DFT results

[HSE] CsRbH2S2 (Pm), +1.5% biaxial strain in the (100) plane, other dimensions held: mean distance to the nearest neighbour = 1.977 Å, shortest distance from H to its first shell of neighbours = 1.343 Å, longest distance from H to its first shell of neighbours = 1.344 Å
[LAK] Y2ZnIn (P4/mmm), +2.4% uniaxial strain along [001], other dimensions held: computed band gap = 0.00 eV
[PET-OMat-S (machine-learned potential)] B3PAsSb (Imm2): shear modulus (Hill average) = 104.6 GPa, Young's modulus (Hill average) = 244.1 GPa, Poisson's ratio (Hill average) = 0.167, Vickers hardness (empirical estimate) = 15.79 GPa, longitudinal speed of sound in a polycrystal = 7.276 km/s, transverse speed of sound in a polycrystal = 4.601 km/s
[GGA-PBEsol] PrNiC2 (Amm2): density of states within about 0.2 eV of the Fermi level = 1.897 states/eV per atom, mean Fermi velocity = 0.815 10⁵ m/s, spin polarisation near the Fermi level = 77.84 %, largest spin moment on one atom = 1.913 μB
[HSE] Mo2WTiSi4 (Pmm2): energy of formation = -0.26 eV per atom
[HSE] Sc2GaC (R3m): energy of formation = -0.64 eV per atom
[LMBJ] Rb2CaThTe4 (P2/m): mean electron mass = 1.34 electron masses
[r²SCAN] Pd2AgSn2 (P3m1): lattice constant a = 4.465 Å, lattice constant c = 5.639 Å, density = 9.518 g/cm³, mean distance to the nearest neighbour = 2.714 Å
[GGA-PBEsol] Sr2HgO3 (I4/mmm) (remark: doubtful: two programs disagree under PBEsol): computed band gap = 0.32 eV
[r²SCAN] SrBi2Sc2O7 (R32) (remark: without LO-TO splitting): top optical phonon = 780 cm⁻¹
[r²SCAN] CuRhAl2 (P4/mmm): density of states within about 0.4 eV of the Fermi level = 0.344 states/eV per atom, highest zone-centre vibration of the computed cell = 345.1 cm⁻¹
[r²SCAN] V3Mo5 (P4/mmm), -1.5% biaxial strain in the (001) plane, other dimensions held: mean distance to the nearest neighbour = 2.636 Å, shortest distance from V to its first shell of neighbours = 2.628 Å, longest distance from V to its first shell of neighbours = 2.643 Å
[PET-OMat-S (machine-learned potential)] B5PAs2Sb2 (Imm2): bulk modulus = 117 GPa
[GGA-PBEsol] Li2CdSiSe2STe (Cm), +0.8% biaxial strain in the (001) plane (remark: without LO-TO splitting): top optical phonon = 485 cm⁻¹
[HSE] ScWN3 (R3c): computed smallest direct gap = 2.516 eV
[PET-MAD-S 1.6+D3(BJ) (machine-learned potential)] ordered In0.5Al0.5Sb (P-4m2), +0.8% biaxial strain in the (001) plane: lowest optical phonon at the zone centre (negative if imaginary) = 41.43 cm⁻¹
[HSE] Sc3AgAl3Ge2 (P-62m) (remark: doubtful: it includes the strain energy of another functional's geometry): energy of formation = -0.61 eV per atom
[r²SCAN] MnCr2Se4 (P-1), -1% biaxial strain in the (001) plane (remark: doubtful): net moment = 0.00 μB per atom
[r²SCAN] In2SeBrCl3 (Fmm2) (remark: doubtful): mean electron mass = 0.81 electron masses
[HSE] Ti4C3N (Pm-3m): Poisson's ratio (Hill average) = 0.192, longitudinal speed of sound in a polycrystal = 10.70 km/s, transverse speed of sound in a polycrystal = 6.609 km/s, elastic Debye temperature = 1015 K
[r²SCAN] NaAlPH (P63mc): volume = 17.3 Å³ per atom
[GGA-PBEsol] Heusler MnCo2Sn, +3% uniaxial strain along [110] (remark: without LO-TO splitting): top optical phonon = 256 cm⁻¹
[HISS] La2S3 (Fddd): computed band gap = 3.42 eV [measured: La2S3 (phase not stated): band gap 2.77 eV]
[rVV10] Mo4SSe5Te2 (Pm): hole mass (harmonic mean over directions) = 1.220 m_e